| crystal | symmetry | lab value | method | shear modulus [GPa] | Young's modulus [GPa] |
|---|---|---|---|---|---|
| CaFeSi2O6 | C2/c | shear modulus = 61 GPa (hedenbergite, single crystal, 298 K, isotropic aggregate value) | r2SCAN+U+rVV10 | 55 | 144 |
| NiSr₂ | Pnma | - | r2SCAN+rVV10 | 11 | 26 |
| GaMnV₆ | Pm3̄ | - | DFT-r2SCAN | 97 | 244 |
| Nb3Mo5 | Im-3m | - | DFT-r2SCAN | 97 | 256 |
| BeCu₂S₄Sn | I4̄2m | - | DFT-r2SCAN | 37 | 97 |
| Pt₂SnY | P6₃/mmc | - | DFT-PBEsol | 55 | 146 |
| BaNb4O5F | P4/mmm | - | DFT-r2SCAN | 106 | 266 |
| Cu₂La₃Sn₇ | Cmmm | - | DFT-r2SCAN | 29 | 76 |
| C₃Mo₂Ti₂ | R3̄m | - | DFT-r2SCAN | 141 | 361 |
| BiCaMg | I4/mmm | - | r2SCAN+rVV10 | 29 | 71 |
| Cu₃O₄Si | Cccm | - | r2SCAN+U | 24 | 67 |
| Al₉Ca₂Pt₃ | Cmcm | - | DFT-r2SCAN | 86 | 207 |
| N₅ScTi₄ | Immm | - | DFT-r2SCAN | 193.8 | 472 |
| antiperovskite CSnY₃ | - | - | DFT-r2SCAN | 68 | 161 |
| BBeMoTa | Amm2 | - | DFT-r2SCAN | 211 | 499 |
| N₄TaZr₄ | I4/m | - | r2SCAN+rVV10 | 146 | 366 |